formula	symmetry	case	method	remark	result	experimental value
NiGaSn2O6	R3	-	CHGNet 0.3.0 (machine-learned potential)	-	volume per atom 11.7 Å3/atom	-
In3Y4BN8	P3m1	on the lattice of Ga3Y4BN8	HSE06 hybrid DFT	-	calculated band gap Eg 1.43 eV	-
NbTaSr2N2O4	P4cc	-	mTASK	doubtful	hole effective mass (harmonic mean over directions) 0.504 m_0	-
Zn2Pb2SeTe3	P-4m2	-	PET-OMAD-S (machine-learned potential)	-	volume per atom 33.7 Å3/atom	-
SnAl4SiS2	I-4	-	GGA-PBEsol	-	ΔEf -0.29 eV/atom	-
C12H14N4O6Zn	P-1	pressure: 2 GPa	SG4	doubtful	hole effective mass (harmonic mean over directions) 2.466 m_0	-
VFeCoAu	Pmmm	-	GGA-PBEsol	doubtful	calculated band gap Eg 0.00 eV	-
magnesium indium sulfide (MgIn2S4)	R-3m	-	DFT-LDA	-	bulk modulus B 44 GPa	-
SiSe2	P-3m1	-	rev-vdW-DF2	-	total-energy difference E − E_P21/c 70.10 meV atom⁻¹	-
C8H5BrN2O6	P-1	-	HSE06+D3(BJ)	doubtful: it includes the strain energy of another functional's geometry	ΔEf -0.21 eV/atom	-
D022 NbAl3	I4/mmm	-1% biaxial strain in the (110) plane	HISS	-	volume per atom 15.3 Å3/atom	-
calcium cobalt germanide (CaCoGe)	Pnma	pressure: 6 GPa	r2SCAN+rVV10	-	DOS within ~0.4 eV of EF 0.676 states/eV per atom; H − H(P4/nmm) 51.70 meV atom⁻¹	-
Sr4Ba2N3H3	C2/m	-	GGA-PBEsol	-	volume per atom 19.8 Å3/atom	-
D024 Pt3Ti	-	(10-10) plane strained biaxially by +1.5%, remaining dimensions unchanged	GGA-PBEsol	-	calculated band gap Eg 0.00 eV	-
YZnSn	P63/mmc	+1% biaxial strain in the (0001) plane	r2SCAN meta-GGA	doubtful: the k-mesh, or the interpolation on it, may be too coarse	c 7.431 Å; shortest Y nearest-neighbour distance 3.240 Å; largest Y–ligand distance in the first coordination shell 3.240 Å; strain component in the direction normal to (0001) -1.309 %	-
Pb2BeZnSe4	Pmmm	-	vdW-DF2	-	volume per atom 27.8 Å3/atom	-
intermetallic TiFe4In	F-43m	-	r2SCAN+rVV10	doubtful	volume per atom 13.6 Å3/atom	-
nickel silver bromide (NiAgBr6)	C2/m	-	r2SCAN+D3(BJ)	-	theoretical density 4.858 g/cm3; mean nearest-neighbor separation 2.433 Å; a-axis length 6.507 Å; unit-cell parameter b 10.76 Å; c 6.618 Å; conventional-cell β 107.6 deg	-
delafossite CuAlO2	R-3m	+2% uniaxial strain along [0001]	HSE06 hybrid DFT	-	a-axis length 2.841 Å; c 17.29 Å; theoretical density 5.051 g/cm3; mean nearest-neighbor separation 1.903 Å; shortest Cu nearest-neighbour distance 1.900 Å; largest Cu–ligand distance in the first coordination shell 1.900 Å	unstrained CuAlO2 (CsCl2I type, R-3m): a = 2.87, c = 16.98 Å; unstrained CuAlO2 (rhombohedral, R-3m): density 5.104 g/cm³ (X-ray)
intermetallic Cu4PtNi	Pm	-	HSE06 hybrid DFT	-	DOS within ~0.4 eV of EF 0.309 states/eV per atom	-
MnAg2GeS4	I-4	uud state	OFR2	-	net magnetic moment μ 0.21 μB per atom	-
Ni2PtTe3Se3	R3	using the PtPd2Te3Se3 cell parameters	rev-vdW-DF2	-	DOS within ~0.2 eV of EF 0.463 states/eV per atom	-
InPS	C2/m	-	r2SCAN+D3(BJ)	-	S-wave velocity of the polycrystalline material 1.766 km/s; θD from elastic constants 200.1 K	-
Pb2ZnS2Se	C2	using the ZnHg2S2Se cell parameters	PET-OMAD-S (machine-learned potential)	-	Voigt–Reuss–Hill shear modulus 20.81 GPa; Young's modulus (Voigt–Reuss–Hill average) 55.82 GPa; Poisson's ratio (Voigt–Reuss–Hill average) 0.341; isotropic aggregate VP 3.341 km/s; S-wave velocity of the polycrystalline material 1.640 km/s; θD from elastic constants 194.8 K	-